First-principles data

Within GGA-PBEsol, ZrTiHfN3 in Imm2 (in the ZrTiNbN3 lattice) is found to have an electron-phonon coupling constant λ of 0.707 and an electrons' mean free path at 300 K of 4.691 nm.
Within GGA-PBEsol, K2ZrTaO6 in Fm-3m (remark: doubtful) is found to have an electron-phonon coupling constant λ of 0.128 and an electrons' mean free path at 300 K of 6.270 nm.
Within r²SCAN, La2CuSi in Amm2 (remark: doubtful) is found to have an electron-phonon coupling constant λ of 1.466 and an electrons' mean free path at 300 K of 1.136 nm.
ordered W0.75Mo0.25 in Cmcm was studied in r²SCAN, where its electron-phonon coupling constant λ equals 0.289 and its electrons' mean free path at 300 K equals 16.61 nm.
Within r²SCAN, Ba2Cu3P in Pmm2 (in the Ba2Pd3P lattice) is found to have an electron-phonon coupling constant λ of 0.393 and an electrons' mean free path at 300 K of 5.530 nm.
Within r²SCAN, TiVMoCo in F-43m is found to have an electron-phonon coupling constant λ of 0.163 and an electrons' mean free path at 300 K of 12.19 nm.
Within r²SCAN, B1 ZrN ((110) biaxial strain, ε = -1.6%) is found to have an electron-phonon coupling constant λ of 0.806 and an electrons' mean free path at 300 K of 5.177 nm. In the lab, unstrained ZrN (Fm-3m) shows an electron–phonon coupling constant of 0.67.
Sc3InO in Pmmm was studied in r²SCAN, where its electron-phonon coupling constant λ equals 0.271 and its electrons' mean free path at 300 K equals 6.544 nm.
ordered MoGe0.5Si1.5 in Cm was studied in r²SCAN, where its electron-phonon coupling constant λ equals 0.091 and its electrons' mean free path at 300 K equals 34.98 nm.
Within r²SCAN, NbIr7 in Fm-3m is found to have an electron-phonon coupling constant λ of 0.527 and an electrons' mean free path at 300 K of 6.450 nm.
Within r²SCAN, Y2PtZn in Amm2 is found to have an electron-phonon coupling constant λ of 0.467 and an electrons' mean free path at 300 K of 4.822 nm.
Within r²SCAN, TaRuCoZn in F-43m (remark: doubtful) is found to have an electron-phonon coupling constant λ of 0.035 and an electrons' mean free path at 300 K of 52.19 nm.
Within r²SCAN, L12 PtPd3 in Pm-3m is found to have an electron-phonon coupling constant λ of 0.451 and an electrons' mean free path at 300 K of 6.388 nm.
La2Si3 in Imm2 was studied in GGA-PBEsol (remark: doubtful), where its electron-phonon coupling constant λ equals 0.178 and its electrons' mean free path at 300 K equals 7.777 nm.
CsCl-type RhZn was studied in r²SCAN, where its electron-phonon coupling constant λ equals 0.207 and its electrons' mean free path at 300 K equals 17.68 nm.
Within r²SCAN, CaScZn4 in F-43m (in the CaYZn4 lattice) is found to have an electron-phonon coupling constant λ of 0.428 and an electrons' mean free path at 300 K of 6.094 nm.
Zr3Ag in Pm-3n (on the lattice of Zr3Zn) was studied in GGA-PBEsol, where its electron-phonon coupling constant λ equals 0.821 and its electrons' mean free path at 300 K equals 2.162 nm.
Within r²SCAN, Ti3NbCN3 in Pmm2 is found to have an electron-phonon coupling constant λ of 0.790 and an electrons' mean free path at 300 K of 3.363 nm.
Within GGA-PBEsol, Ba2SrNa in Cmmm (in the Ba2SrCa lattice) is found to have an electron-phonon coupling constant λ of 0.447 and an electrons' mean free path at 300 K of 4.042 nm.
VAlB in Cmcm was studied in GGA-PBEsol, where its electron-phonon coupling constant λ equals 0.286 and its electrons' mean free path at 300 K equals 7.695 nm.
BaInGe in C2/m was studied in r²SCAN (remark: doubtful), where its electron-phonon coupling constant λ equals 0.137 and its electrons' mean free path at 300 K equals 17.25 nm.
Ta2NbCN2 in Imm2 was studied in r²SCAN, where its electron-phonon coupling constant λ equals 0.355 and its electrons' mean free path at 300 K equals 8.175 nm.
Within GGA-PBEsol, Y2ZnAl in P4/mmm (remark: doubtful: two programs disagree under PBEsol) is found to have an electron-phonon coupling constant λ of 0.341.
Y6Al2C in Fm-3m was studied in r²SCAN, where its electron-phonon coupling constant λ equals 0.460 and its electrons' mean free path at 300 K equals 3.829 nm.